| Formula | Space group | Method | Remark | Net magnetic moment [μB per atom] |
|---|---|---|---|---|
| monoclinic Mg24OsMo7N32 | Cm | r2SCANh | the magnetic order is undecided | 0.03 |